Computed values

amorphous Ga-Zn mixed oxide with a molar Ga-to-Zn ratio of 1:1, Ga atom (neighbours O at 1.81, 1.81, 1.83 and 1.88 Å; nearest metal Zn at 2.93 Å; 2.37 Å from the defect) at interstitial H (charge +1; as a hydroxyl; nearest metals Ga at 2.4 Å, Ga at 2.5 Å, Ga at 2.5 Å, Zn at 2.6 Å and Zn at 2.7 Å); HSE06 ΔSCF on r2SCAN geometries (remark: not checked against measurements; a learned potential made the glass; without the cell's charged background, about 0.2 eV higher per unit of positive charge); ΔEB(Ga 2p) with respect to the pristine-film Ga average: 0.47 eV
vapor-phase oxidative addition reaction between Ir(acac)(CO) and NH3 yielding IrH(acac)(NH2)(CO), acac: acetylacetonate; PBE0-D3(BJ)//ωB97X-D3(BJ) (remark: the same calculation in ωB97M-V missed its lab check on activation energies); ΔH‡(298 K) relative to separated reactants on the singlet surface: -72.6 kJ mol⁻¹